When the reaction O-WF5* + H2Se → O-WF4(SeH)* + HF (co-reactant's ligand exchange; following O-H* + WF6 → O-WF5* + HF; the grafted W is bonded to one O of the surface) on α-cristobalite SiO2(101) at a hydroxyl coverage of 4.9 nm⁻² (one OH per silanol Si) (periodic cell with a 1.63 nm² cross section) is calculated with r2SCAN+rVV10, the ε_HOMO of the product slab relative to the vacuum level after removal of any volatile product is -7.37 eV, the lowest unoccupied energy level of the product slab with respect to vacuum, without any gaseous by-product is -5.18 eV and the net change over the step in the simulation cell's out-of-plane dipole (positive outwards, initial surface to final surface, any gas-phase product removed) is -0.10 e Å.